Computed values

With r²SCAN, we obtain for trigonal Ti3B4F2 in P-3m1 a formation enthalpy of -1.78 eV per atom.
Calculations on ScVFe2 in Fm-3m with r²SCAN yield an average volume per atom of 14.4 A^3/atom.
Calculations on orthorhombic Y3Ni2Cu9 in Immm with r²SCAN yield a crystal density of 7.48 g/cm^3, a ΔE vs. competing phases of 44 meV atom⁻¹, a cohesive energy (E_coh) of 4.24 eV per atom and a total DOS at the Fermi energy of 0.46 per eV per atom.
Calculations on La5Bi2O12 in C2/m with r2SCAN+rVV10 yield a formation enthalpy of -2.85 eV per atom.
Calculations on rhombohedral Sr3Sc2Te2O12 in R-3 with r²SCAN yield a formation enthalpy of -2.64 eV per atom.
With r²SCAN, we obtain for Ni5Ta3O12 in R-3 a formation enthalpy of -2.07 eV per atom.
Calculations on monoclinic VO2F in P21/c with r2SCAN+rVV10 yield a formation enthalpy of -2.66 eV per atom.
With r²SCAN, we obtain for the (001) surface of TaNi2Ir in Cmcm (no spin) a workfunction of 5.16 eV.
With r2SCAN+rVV10, with faces that a learned potential relaxed and DFT didn't, we obtain for trigonal CsZr2BTe2 in P-3m1 an E_f (5 nm NP, from slabs relaxed by MLIP, not DFT) of -0.825 eV per atom.
Calculations on the (100) surface of LaMn2Ni3 in Cmmm with r²SCAN yield a workfunction of 3.28 eV.
Calculations on SnIr2O6 in Pmma with r²SCAN yield an incompressibility of 260 GPa.
Calculations on tetragonal NiRu4Al5 in P4/m with r²SCAN yield an average volume per atom of 13.0 A^3/atom.
With GGA-PBEsol, we obtain for orthorhombic SrTi2N3 in Immm an incompressibility of 179 GPa.
With r²SCAN, we obtain for the (30-31) face of hexagonal RhSn in P6/mmm an E_surf of 1.36 J/m^2.
Calculations on KCuTiSe2S in Cmcm with r²SCAN yield a crystal density of 4.36 g/cm^3, a ΔE vs. competing phases of 27 meV atom⁻¹ and a cohesive energy (E_coh) of 4.09 eV per atom.
Calculations on orthorhombic Cr2GeO6 in Cmmm with r²SCAN yield a modulus of rigidity of 132 GPa and an elastic modulus of 337 GPa.
With r²SCAN, we obtain for rhombohedral Tl2Mg2S3 in R-3m a total magnetic moment per atom of 0.00 μB per atom.
With r²SCAN, we obtain for hexagonal Hf2CP in P63/mmc an incompressibility of 192 GPa.
Calculations on HfFe in Pm-3m with r²SCAN yield a maximum local magnetic moment of 0.92 μ_B, a magnetization of 0.00 T, a magnitude of the spin polarization at the Fermi level of 0.00 % and an energy of the lowest non-ferromagnetic order relative to the ferromagnetic state of -14 meV per magnetic atom.
Calculations on tetragonal Mg5Pt6Tl in P4/nmm with r²SCAN yield a formation enthalpy of -0.76 eV per atom.
Calculations on triclinic TlCa6La5Ga18O6S36 in P1 with HSE yield an average volume per atom of 22.1 A^3/atom.
Calculations on Sr3CoN3 in P63/m with r²SCAN yield an average volume per atom of 18.9 A^3/atom.
Calculations on the (11-1) face of monoclinic Cu2GeTeSe2 in Cc with r2SCAN+rVV10 yield an E_surf of 0.53 J/m^2.
Calculations on trigonal Y3Ta7O22 in P321 with HSE06, of the electrons alone, at long wavelengths yield an optical index n of 2.050 and a double refraction of 0.007.